{"formula": "am-Al₂O₃ with a surface F concentration of 7.2 at./nm²", "case": "surface Al atom (bonded to F and 3 O; 1.6 Å below the adsorbate-free surface's top heavy atom) beside intact adsorbed AlCl3, coverage 0.90 per nm²", "xc": "r2SCAN on r2SCAN+rVV10 geometries", "remark": "one small patch, and a learned potential made the glass; the surface is metastable, as it has a lower form; a bond of the surface opens", "Bader charge of Al (ground state) [e]": 2.49, "Bader charge of Al (with the core hole, counting its charge) [e]": 2.96}
{"formula": "gaseous ZnCl(OH)⁺", "case": "doublet, cation of: chloro(hydroxo)zinc", "xc": "ωB97X-D3(BJ)", "Hirshfeld charge on the Zn atom [e]": 0.79, "Hirshfeld charge on the Cl atom [e]": -0.12, "Hirshfeld charge on the hydroxo ligand [e]": 0.33, "Hirshfeld spin population on the Zn atom": 0.03, "Hirshfeld spin population on the Cl atom": 0.02, "Hirshfeld spin population on the hydroxo ligand": 0.96}
{"formula": "gas-phase reaction WCl5 + cyclo[NHSiH2NHSiH2] → W(cyclo[NSiH2NHSiH2])Cl4 + HCl", "case": "second reactant: a molecular model of a silazane ring of two Si; surface modeled: silicon nitride", "xc": "r2SCAN-D4//ωB97X-D3(BJ)", "remark": "not checked against measurements; a structure keeps a stray imaginary mode; strong spin-orbit coupling is left out", "reaction enthalpy at 298 K [kJ/mol]": -37.9}
{"formula": "molybdenum", "sg": "Im3̄m, no. 229", "case": "Y(Mo)", "xc": "PBEsol + defect scattering theory", "residual resistivity in the dilute limit [μΩ cm per at.%]": 2.78}
{"formula": "free pair of neutral oxygen and rubidium atoms", "case": "lowest electronic state found, spin-unrestricted", "xc": "scalar-relativistic r2SCAN", "expectation value of S² (0.15 Å apart)": 3.75, "expectation value of S² (0.2 Å apart)": 3.75, "expectation value of S² (0.25 Å apart)": 0.76, "expectation value of S² (0.3 Å apart)": 0.76, "expectation value of S² (0.35 Å apart)": 0.76, "expectation value of S² (0.4 Å apart)": 0.75}
{"formula": "amorphous In-Ga-Zn-O (In:Ga:Zn = 1:1:4)", "case": "In atom (bonded to 5 O; 3.83 Å from the defect) at an O vacancy (charge 0; the missing O was bonded to 1 In, 1 Ga and 1 Zn; nearest metals Ga at 1.4 Å, In at 1.8 Å, Zn at 2.5 Å, In at 3.5 Å and In at 3.5 Å)", "xc": "LAK on r2SCAN geometries", "remark": "such values missed their lab check, which had only other elements; a learned potential made the glass", "quadrupole coupling C_Q of ¹¹⁵In [MHz]": -128}
{"formula": "N_i at the (113) twin boundary in TiSi₂ (C54)", "case": "1.4 solute atoms per nm², with a the shortest axis and c the longest", "xc": "r2SCAN + Landauer transport", "remark": "this method missed its lab check on pure metals' clean boundaries; may not be converged", "specific resistance added to the clean boundary's [fΩ m²]": 0.2, "specific resistance [fΩ m²]": 1.87, "mean electron reflection probability [%]": 52.9, "Landauer conductance per area [×10¹⁵ S/m²]": 0.2830}
{"formula": "amorphous SiO2 with 4.1 OH per nm²", "case": "reaction [C11H19O2]* + HfCl4 → Cl* + [C11H19O2]HfCl3 at a full inhibitor layer of 2,2,6,6-tetramethyl-3,5-heptanedione (enol) (bound by Hthd + OH* → C11H19O2* + H2O; 1.4 per nm²), 1.45 nm² cell", "xc": "rev-vdW-DF2//r2SCAN+rVV10", "remark": "not checked against measurements; one patch of a glass that a learned potential made; the reference layer relaxed to a lower form; the slab has a lower form", "reaction energy (from the separated reactants to the adsorbed products) [eV]": -0.07, "reaction energy (from the separated reactants to the separated products) [eV]": -0.07}
{"formula": "InAs:Sn (F-43m, N_Sn = 6.6×10²⁰ cm⁻³, 3.7% of In sites)", "case": "periodic array of neutral dopants, at the undoped r2SCAN+rVV10 lattice, no spin-orbit coupling", "xc": "r2SCAN", "remark": "the same calculation in HSE06 missed its lab check", "calculated change in the band gap (undoped host with as many electrons in jellium) [eV]": -0.009}
{"formula": "gas-phase reaction Al(CH3CH(CH2)CH3)Cl2 → AlHCl2 + CH3C(CH2)CH3", "xc": "CCSD(T)//PBE0-D3(BJ)", "remark": "the same calculation in ωB97M-V missed its lab check on main-group barriers", "activation enthalpy at 298 K (one step) [kJ/mol]": 123.6}
{"formula": "Al at the (10-12)[1-210] symmetric tilt grain boundary in hcp Ru", "case": "1.46 solute atoms per nm²", "xc": "r2SCAN", "remark": "this method missed its lab check", "segregation energy from its most stable site in bulk Ru (negative if bound) (most stable site) [eV]": -0.59}
{"formula": "aqueous cleavage of the Si-C bond of SiF-CH2 at a corner of the cage Si4(CH2)6, whose other corners bear H (a cluster model of SiC) by HF2⁻", "case": "3 further explicit waters, etchant at 1 mol/L, associative path", "xc": "r2SCAN-D4/SMD//B3LYP-D4", "remark": "this method missed its lab check", "Gibbs energy of the reactant complex relative to the separated reactants (25 °C) [kJ/mol]": 27.8, "Gibbs energy of the first transition state relative to the separated reactants (Si-F forms, 25 °C) [kJ/mol]": 99.7, "Gibbs energy of the intermediate relative to the separated reactants (adduct, 25 °C) [kJ/mol]": 95.5, "Gibbs energy of the second transition state relative to the separated reactants (Si-C breaks and H transfer, 25 °C) [kJ/mol]": 149.6, "Gibbs energy of the product complex relative to the separated reactants (25 °C) [kJ/mol]": -43.3}
{"formula": "single Ni-for-Si substitution 2.1 Å under the terminating Sc plane of ScSi(010)", "case": "axes c < a < b", "xc": "rev-vdW-DF2", "remark": "this method missed its lab check on pure metals; reference state: run without spin, though it may be magnetic", "segregation energy (from the like site 5.4 Å deep, negative if this site is favored) [eV]": -0.24}
{"formula": "hydroxylated m-HfO₂(1̄11) with terminal and bridging OH coverages of 2.3 and 2.3 nm⁻²", "case": "O atom (bonded to C, and to Hf of the surface; O-C 1.27 Å, O-surface Hf 2.20 Å) of intact adsorbed CoCp(CO)2, coverage 0.76 per nm²", "xc": "r2SCAN ΔSCF on r2SCAN+rVV10 geometries", "remark": "its lab check passed, but had no case like this; a bond of the surface opens", "core-level O 1s binding energy (from the vacuum level of the adsorbate-free surface, calibrated to one measured line) [eV]": 536.48, "core-level O 1s binding-energy shift (relative to the substrate's own line) [eV]": 1.28, "initial-state part of the O 1s shift (relative to the substrate's own line) [eV]": 0.75, "final-state (screening) part of the O 1s shift (relative to the substrate's own line) [eV]": 0.53}
{"formula": "AlN(10-10), with one NH2 on each top Al and one H on each top N", "case": "gain peak (mostly the scissor of NH2 bonded to Al) in the infrared difference spectrum (after less before, reacting groups only, field normal to the surface, 20 cm-1 line width) of the step N-H* + MoO2Cl2 → N-MoO2Cl* + HCl, 0.9 nm² cell", "xc": "r2SCAN+rVV10", "remark": "the product may have lower forms", "harmonic wavenumber [cm-1]": 1574}
{"formula": "gaseous Ru(OH)2", "case": "name: dihydroxoruthenium", "xc": "CCSD(T)//ωB97X-D3(BJ)", "remark": "not checked against measurements; a ground state's spin is unsure", "adiabatic ionization energy [eV]": 8.74}
{"formula": "CoAl(001)/BaTiO₃(001)/CoAl(001) capacitor (P4mm film, Co-terminated electrodes) under short-circuit boundary conditions", "case": "17 cation planes thick, ending in BaO, CsCl-type CoAl strained to fit the film, abrupt single-domain model, planes counted from the interface that the polarization points away from", "xc": "r2SCAN+rVV10", "remark": "not checked against measurements", "out-of-plane polar cation-anion offset in cation plane 1 [Å]": 0.24, "out-of-plane polar cation-anion offset in cation plane 2 [Å]": 0.06, "out-of-plane polar cation-anion offset in cation plane 3 [Å]": 0.11, "out-of-plane polar cation-anion offset in cation plane 4 [Å]": 0.10, "out-of-plane polar cation-anion offset in cation plane 5 [Å]": 0.09, "out-of-plane polar cation-anion offset in cation plane 6 [Å]": 0.10}
{"formula": "Cu2O", "sg": "Pn-3m", "case": "interstitial Zn, in the lowest form on its migration path", "xc": "DD-r2SCAN", "remark": "a rival form or path lies close; not checked against measurements", "lowest principal value of the elastic dipole (positive if it expands the crystal) (charge 0) [eV]": 1.3, "middle principal value of the elastic dipole (positive if it expands the crystal) (charge 0) [eV]": 2.8, "highest principal value of the elastic dipole (positive if it expands the crystal) (charge 0) [eV]": 6.4}
{"formula": "LaRhIn₂", "sg": "Cmcm, no. 63", "case": "r2SCAN structure, axes a < c < b", "xc": "HSE06 + Boltzmann transport with a constant relaxation time", "remark": "the same calculation in r2SCAN missed its lab check on Hall coefficients for a constant mean free path", "ordinary weak-field Hall coefficient at 295 K (negative if electron-like) (field along a) [×10⁻¹⁰ m³/C]": -1.30, "ordinary weak-field Hall coefficient at 295 K (negative if electron-like) (field along b) [×10⁻¹⁰ m³/C]": 7.81, "ordinary weak-field Hall coefficient at 295 K (negative if electron-like) (field along c) [×10⁻¹⁰ m³/C]": 1.51, "ordinary weak-field Hall coefficient at 295 K (negative if electron-like) (averaged over directions) [×10⁻¹⁰ m³/C]": 2.68}
{"formula": "SiHCl₂ + SiCl₄ abstraction channel of the gas-phase SiHCl₃ + SiCl₃ reaction", "xc": "transition-state theory with Eckart tunneling on ωB97M-V//ωB97X-D3(BJ)", "log10 of the reaction probability per collision (100 °C, high-pressure limit)": -14.9, "log10 of the reaction probability per collision (200 °C, high-pressure limit)": -12.7, "log10 of the reaction probability per collision (300 °C, high-pressure limit)": -11.3, "log10 of the reaction probability per collision (400 °C, high-pressure limit)": -10.3}
{"formula": "Mo3Si", "sg": "Pm-3n", "case": "randomly placed Si vacancies, 6.2 per 100 lattice sites, or 25% of the Si sites", "xc": "PBEsol", "typical distance from Si to the nearest Si [Å]": 4.13, "typical distance from Si to the nearest Mo [Å]": 2.68, "typical distance from Mo to the nearest Mo [Å]": 2.39}
{"formula": "Rh (single atom) / free-standing 1L h-BN with one V_B", "case": "where it lands, in a periodic sheet of 71 atoms", "xc": "HSE06+rVV10 on r2SCAN+rVV10 geometries", "highest filled level relative to the vacuum (on the atom's side) [eV]": -5.86, "lowest empty level relative to the vacuum (on the atom's side) [eV]": -2.45}
{"formula": "supported Rh_2 cluster on bare TiN(100)", "case": "lowest form found, unreacted with the surface", "xc": "r2SCAN+rVV10", "remark": "this method missed its lab check", "binding energy per atom against isolated adatoms (positive if bound) [eV]": 0.33, "energy to detach one atom as an isolated adatom [eV]": 0.65, "energy per atom relative to the bulk metal [eV]": 1.69, "binding energy per atom against free atoms (positive if bound) [eV]": 4.09}
{"formula": "SiCl₄(ads) → SiCl₃(ads) + Cl(ads) on the Rh(111) surface", "xc": "rev-vdW-DF2", "remark": "the saddle is mainly another motion than the bond's breaking", "Si-Cl distance in the transition state (breaking bond) [Å]": 2.09, "magnitude of the transition state's imaginary frequency (rigid slab) [cm-1]": 105, "net Bader charge on the adsorbate in the transition state [e]": -0.03, "zero-point correction to the forward barrier [eV]": -0.02}